Computed values

polar orthorhombic (Pca21) HfO2 with La on 9.38% of the cation sites and V on 9.38% of the cation sites, stress-free, one quasi-random Hf26La3V3O64 cell / DFT-LDA / tr(ε^S)/3 (static, relative) 29.3 / clamped static relative permittivity along a (long axis) 24.3 / ε_22^S (static) 30.4 / κ along the polar axis c (static, fixed strain) 33.2
the reaction RuF5* → RuF4* + F* on Ru(0001) precovered with 7.9 NH per nm², 1.02 nm² cell / RPBE//rev-vdW-DF2 (remark: the layer rearranges into a higher form than its reference, and a lower one may exist) / barrier height from the adsorbed reactant to the transition state 0.54 eV / E_TS relative to the gas-phase reactant -1.53 eV / transition-state destabilization relative to the clean surface, both energies referenced to the gas (positive = less stable) 1.03 eV
clean Si0.5Ge0.5(100) p(2×2) with asymmetric dimers, etch step (*Ge)(*GeF)(*Si)SiF → (*Ge)(*Si)SiF2 + *Ge (F moving from its neighbour; once the site has reacted with 1 F2), supercell cross-section 1.22 nm² / r²SCAN+rVV10 (remark: one random arrangement of the alloy) / Si-F distance at the transition state (a bond that the reaction forms) 2.09 Å / scissile Ge–F bond length in the transition structure 1.96 Å / TS imag. freq. (lower limit) 223 1/cm
α-cristobalite SiO2(101) surface with 4.9 single silanol groups per nm², band of the O-H stretch of weakly hydrogen-bonded OH bonded to Si (2 modes per cell) at the reacting site before the step O-HfCl3* + N2H4 → O-HfCl2(NHNH2)* + HCl (earlier: HfCl4 binds at O-H and loses Cl as HCl), supercell cross-section 1.6 nm² / DFT (PBEsol) (remark: not checked against measurements) / integrated IR absorption intensity per cell, polarised along the surface normal 140 km/mol